First-principles data

* orthorhombic VCrO$_4$ (#63), $\mathrm{Va_{Cr}}^{×}$ defect, in the chromium-rich limit: r²SCAN+U formation energy 8.53 eV
* LiGe3SbTe5 (R3m), neutral Ge vacancy, Ge-rich: r²SCAN+rVV10 formation energy 0.18 eV